Q: What does DFT-r2SCAN give for a sheet of BiSb3SeTe5 (remark: doubtful)?
A: The VBM depth below vacuum is 5.2 eV.

Task: estimate the HISS result for the (010) surface of CdZnS2 in Pna21 (11.9 Å film).
Answer: VBM depth below vacuum 7.1 eV

Task: estimate the DFT (LDA) result for the (11-20) face of Sn2Ge3SeTe4 in R3m (film thickness 8.7 Å).
Answer: VBM depth below vacuum 5.0 eV

Q: What does DFT-HSE06 give for a thin film exposing the (100) face of YInGaN3 (around 11 Å in thickness, indices relative to the ordered structure's axes, outermost N exchanged for Sb)?
A: The VBM depth below vacuum is 4.5 eV.

Task: estimate the LAK result for the (11-20) face of MgBe2P2 in P-3m1 (film thickness 9.1 Å).
Answer: VBM depth below vacuum 5.0 eV

Task: estimate the DFT-HSE06 result for the (110) face of Mg2SSe in I-42d (film thickness 6.1 Å).
Answer: VBM depth below vacuum 6.6 eV

Task: estimate the DFT-PBEsol result for the (11-20) face of Sr2TeBr2 in P-3m1 (film thickness 4.7 Å).
Answer: VBM depth below vacuum 4.7 eV

Task: estimate the DFT-HSE06 result for the (001) face of Ca3CrN3 in Cmcm (film thickness 7.5 Å).
Answer: VBM depth below vacuum 3.4 eV

Task: estimate the DFT-HSE06 result for the (001) surface of LiO in Pnma (9.2 Å film).
Answer: VBM depth below vacuum 5.0 eV

Q: What does vdW-DF3-opt2 give for the (010) surface of NaSnF2Cl in P21/m (9.9 Å film)?
A: The VBM depth below vacuum is 6.0 eV.

Task: estimate the DFT-PBEsol result for the (311) face of diamond cubic Si (6.6 Å layer with hydrogen surface passivation).
Answer: VBM depth below vacuum 5.2 eV

Q: What does DFT-PBEsol give for the (010) face of HgN2 in C2/m (film thickness 8.7 Å)?
A: The VBM depth below vacuum is 4.9 eV.

Q: What does vdW-DF-cx give for the (010) face of BaWN3 in C2/m (film thickness 7.7 Å)?
A: The VBM depth below vacuum is 2.6 eV.

Q: What does DFT-HSE06 give for the (111) surface of Fr2PdBr6 in Fm-3m (6.2 Å film)?
A: The VBM depth below vacuum is 6.8 eV.

Task: estimate the DFT-r2SCAN result for the (110) face of In2PAs in Pmn2_1 (film thickness 8.2 Å).
Answer: VBM depth below vacuum 5.0 eV

Q: What does DFT-HSE06 give for a freestanding sheet of CrGaSe3 in P2_1/m (2-layer-thick film)?
A: The VBM depth below vacuum is 6.0 eV.